First-principles data

compound  case  method  remark  result
monolayer of SnTe isostructural with SnS  at -4% biaxial strain, relaxed from a polar start  PBEsol  not checked against measurements; it has no polar well  lattice constant along the armchair axis 4.294 Å; lattice constant along the zigzag axis 4.294 Å; thickness between its outer atomic planes 3.31 Å; polar displacement of the metals along the armchair axis 0.000 Å; 2D stress along the armchair axis (positive if tensile) -3.76 N/m; 2D stress along the zigzag axis (positive if tensile) -3.76 N/m
monolayer of GeSe isostructural with SnS  at +4% biaxial strain, relaxed from a polar start  LDA  not checked against measurements  lattice constant along the armchair axis 4.187 Å; lattice constant along the zigzag axis 4.069 Å; thickness between its outer atomic planes 2.53 Å; polar displacement of the metals along the armchair axis 0.364 Å; in-plane 2D polarization 328 pC/m; effective charge of a metal atom over its polar displacement 4.8 e
monolayer of SnSe isostructural with SnS  at -2% strain along the zigzag axis with the other axis held, relaxed from a polar start  PBEsol  not checked against measurements; it has no polar well  lattice constant along the armchair axis 4.236 Å; lattice constant along the zigzag axis 4.152 Å; thickness between its outer atomic planes 2.72 Å; polar displacement of the metals along the armchair axis 0.001 Å; 2D stress along the armchair axis (positive if tensile) -0.68 N/m; 2D stress along the zigzag axis (positive if tensile) -1.11 N/m
monolayer SnS in the SnS-type structure  at +4% biaxial strain, relaxed from a polar start  r2SCAN  not checked against measurements  lattice constant along the armchair axis 4.664 Å; lattice constant along the zigzag axis 4.104 Å; thickness between its outer atomic planes 2.86 Å; polar displacement of the metals along the armchair axis 0.642 Å; in-plane 2D polarization 395 pC/m; effective charge of a metal atom over its polar displacement 3.7 e
monolayer of GeS isostructural with SnS  at +4% biaxial strain, relaxed from a polar start  PBEsol  not checked against measurements  lattice constant along the armchair axis 4.193 Å; lattice constant along the zigzag axis 3.886 Å; thickness between its outer atomic planes 2.42 Å; polar displacement of the metals along the armchair axis 0.470 Å; in-plane 2D polarization 380 pC/m; effective charge of a metal atom over its polar displacement 4.1 e